tetragonal BaFe2O6Sr2 (I4/mmm) was studied in r2SCAN meta-GGA, where its Neel temperature equals 392 K, its mean field temperature equals 795 K, its Curie Weiss temperature equals -766 K, its magnon bandwidth equals 89 meV, its fastest magnon speed equals 37 km/s and its slowest magnon speed equals 1.8 km/s.
triclinic Bi2FeGaO6 (P1) was studied in r2SCAN meta-GGA, where its Neel temperature equals 136 K, its mean field temperature equals 409 K, its Curie Weiss temperature equals -419 K, its magnon bandwidth equals 44 meV, its fastest magnon speed equals 24 km/s and its slowest magnon speed equals 6.5 km/s.